Computed values

formula & system & functional & remark & result \\
\hline
zincite (ZnO) & Vac_O–Vac_Zn complex, charge +2, spin 1, about Cs symmetry, nucleus: Zn with 4 O at 1.94 to 2.01 Å, 2.01 Å from the atom with the most spin, mean of 2 alike, the higher in isotropic coupling's size of 2 such & PBEsol on HSE06 geometries & the isotropic part lacks core polarization & isotropic part of the zinc-67 hyperfine coupling -7.42 MHz; ⁶⁷Zn anisotropic hyperfine constant b (A∥ = a + 2b) 1.10 MHz \\
wurtzite GaN with 16.7% Zn and 16.7% Si on the cation sublattice & (0001) layer biaxially strained by -2%, one Ga32Zn8Si8N48 quasirandom cell, no configurational averaging & r²SCAN+rVV10 & - & Bader charge of Ga (average) 1.68 e; Bader charge of Zn (average) 1.12 e; Bader charge of Si (average) 3.16 e; Bader charge of N (average) -1.83 e \\